Computed values

LiSbF6 [Fm-3m] by PBEsol (remark: without LO-TO splitting) => top zone-centre optical mode 654 cm^-1
CdPb4S5 [I4/mmm], +2% [100] uniaxial strain by r²SCAN => average electron effective mass 0.26 m_e